Computed values

SevenNet-l3i5 (machine-learned potential) predicts that D0a TaNi3 (ε_[100] = +1%, uniaxial) has an elastic strain energy of 0.696 meV/atom and an axial stress under uniaxial loading (tensile positive) of 1.845 GPa.